First-principles data

## wurtzite cadmium oxide (P6₃mc), (112̄0)-oriented surface, 7.2 Å thick
HSEsol results
ionization energy: 6.94 eV

## tetragonal CuHfGe₂ (P4/nmm), yttrium substitutional on hafnium, substituted fraction x = 1/8
r2SCAN meta-GGA results
lattice constant a: 3.794 Å
lattice constant c: 9.128 Å
mean distance from the doped site to its 12 nearest neighbours: 2.961 Å
change in volume per atom: 1.819 %

## Sc2ZrN2 (R-3m)
MS-PBEl results
density of states within about 0.4 eV of the Fermi level: 0.508 states/eV per atom

## orthorhombic NiPt₅Fe₆ (Immm)
GGA-PBEsol results
bulk modulus: 230 GPa